DFT results

Task: estimate the r2SCAN on HSE06 geometries result for the complex formed by Fe on the Ga site and Ge on the Ga site (FeGa–GeGa) in gallium nitride (charge +1, spin 5/2, about Cs symmetry, nucleus: Ga with 4 N at 1.95 Å, 3.19 Å from the atom with the most spin).
Answer: nuclear quadrupole coupling constant (NQCC) of gallium-69 2.66 MHz and integrated spin magnetization in the atom's Voronoi volume 0.012 electrons

Task: estimate the ωB97X-D3(BJ) result for the protolytic elimination of H$_2$ from RhH(CO)$_4$ + HBr to form RhBr(CO)$_4$ in the gas phase.
Answer: Rh–H interatomic distance for the bond that reacts in the first reactant 1.58 Å, MBO of the reacting Rh–H bond in reactant 1 0.78, atomic charge of Rh in the first reactant from Hirshfeld population analysis 0.16 e, bond distance d(H–Br) (reactant 2, reacting bond) 1.42 Å and Mayer bond order of the second reactant's reacting hydrogen–bromine bond 0.99